{"compound": "MnCs₆Sb₃", "space_group": "P2₁/m", "method": "PBE", "maximum atom-resolved spin moment [μB]": 3.810}
{"compound": "PtGd₄Mg", "space_group": "F-43m", "method": "PBE+U", "maximum atom-resolved spin moment [μB]": 7.080}
{"compound": "NiNa₂Ge₂O₆", "space_group": "Fdd2", "method": "r2SCAN", "maximum atom-resolved spin moment [μB]": 1.670}
{"compound": "tetragonal calcium manganite", "experiment": "CaMnO3 (orthorhombic perovskite, Pnma): ordered moment = 2.75 μB (for Mn)", "method": "r2SCAN", "maximum atom-resolved spin moment [μB]": 2.716}
{"compound": "potassium hexafluorovanadate(V) (KVF₆)", "space_group": "P4₂/mcm", "method": "r2SCAN", "maximum atom-resolved spin moment [μB]": 0.000}
{"compound": "InNiBaF₇", "space_group": "C2/c", "method": "PBE+U", "maximum atom-resolved spin moment [μB]": 1.840}
{"compound": "CrVBr₆", "system": "two-dimensional crystal, in the VCrCl₆ lattice", "method": "HSE06", "maximum atom-resolved spin moment [μB]": 3.064}
{"compound": "GaEuMg", "space_group": "Pnma", "method": "PBE+U", "maximum atom-resolved spin moment [μB]": 6.770}
{"compound": "Cr3As2O8", "space_group": "P21/c", "method": "PBE+U", "maximum atom-resolved spin moment [μB]": 3.750}
{"compound": "sodium manganese trifluoride (NaMnF₃)", "space_group": "Pm-3m", "method": "TPSS", "maximum atom-resolved spin moment [μB]": 4.463}
{"compound": "TiNiNaO₄", "space_group": "Imma", "method": "r2SCAN", "maximum atom-resolved spin moment [μB]": 0.990}
{"compound": "Ti2Cl3I3", "space_group": "Pm", "system": "+2.25% uniaxial strain along [010], other dimensions held", "method": "vdW-DF-cx", "maximum atom-resolved spin moment [μB]": 0.001, "strain energy Es [meV per atom]": 2.446, "uniaxial stress (+ tensile, − compressive) [GPa]": 1.338}
{"compound": "manganese sulfide (MnS)", "space_group": "R-3m", "system": "(10-10) plane strained biaxially by -1.5%", "experiment": "unstrained MnS (α, Fm-3m): ordered moment = 5 μB (for Mn, 4.2 K)", "method": "PBEsol", "maximum atom-resolved spin moment [μB]": 4.007, "strain energy Es [meV per atom]": 3.728, "direction-averaged in-plane stress σip (positive for tension) [GPa]": -2.397}
{"compound": "TiCu3O4", "space_group": "P2/m", "system": "at 3 GPa", "method": "LAK", "maximum atom-resolved spin moment [μB]": 0.654}
{"compound": "SnVSb", "space_group": "Fddd", "method": "PBE", "maximum atom-resolved spin moment [μB]": 0.000}
{"compound": "Ti₂NbHfO₈", "space_group": "Cmm2", "method": "PBEsol", "maximum atom-resolved spin moment [μB]": 0.278}